Simulation summary

vdW-DF2 run on Pd5AgZn4 (P4/mmm), neutral Zn-on-Pd antisite (13-fold site), 40-atom cell, from the pure elements (remark: doubtful: it includes the strain energy of another functional's geometry) finished: E_form = 0.52 eV
PET-OMAD-S (machine-learned potential) run on RhTi3Hf2 (No. 166), neutral antisite hafnium on the titanium sublattice, 24-atom cell, from the pure elements finished: E_form = 0.29 eV
r2SCAN meta-GGA run on CuPdRhTi (No. 47), neutral antisite titanium on the copper sublattice, 32-atom cell, from the pure elements finished: E_form = 0.27 eV
DFT (PBEsol) run on AlY6Sb2 (No. 189), neutral yttrium vacancy (11-fold site), 27-atom cell, from the pure elements finished: E_form = 1.81 eV
SevenNet-l3i5 (machine-learned potential) run on Ag2SbAlS4 (No. 1), neutral sulfur vacancy (site 4 of 4), 32-atom cell, from the pure elements finished: E_form = 1.65 eV
r2SCAN+D3(BJ)-ATM run on AgYSrSTe2 (No. 63), neutral yttrium vacancy, 36-atom cell, from the pure elements (remark: doubtful: the cell, or its vacuum, may be too small for this result) finished: E_form = 6.61 eV
r2SCAN meta-GGA run on WTi3Si8 (No. 21), neutral silicon vacancy (next to 5 Si, 3 Ti and 2 W), 24-atom cell, from the pure elements finished: E_form = 1.94 eV
r2SCAN meta-GGA run on RhPd14Ag (Amm2), neutral Rh-on-Pd antisite (site 3 of 7), 48-atom cell, from the pure elements finished: E_form = 0.21 eV
r2SCAN+SOC run on CuScY (No. 107), neutral scandium vacancy, 27-atom cell, from the pure elements (remark: doubtful: it includes the strain energy of another functional's geometry) finished: E_form = 1.41 eV
r2SCAN meta-GGA run on AlGa3Mg2O8 (No. 160), neutral oxygen vacancy (next to 2 Ga and 2 Mg), 28-atom cell, from the pure elements finished: E_form = 5.79 eV
HSE06 hybrid DFT run on Nb5TaAs2P4 (No. 1), neutral antisite arsenic on the niobium sublattice (site 5 of 5), 48-atom cell, from the pure elements (remark: doubtful: it includes the strain energy of another functional's geometry) finished: E_form = 4.67 eV
DFT (PBEsol) run on KH2N (No. 18), neutral nitrogen interstitial, 32-atom cell, from the pure elements finished: E_form = 1.39 eV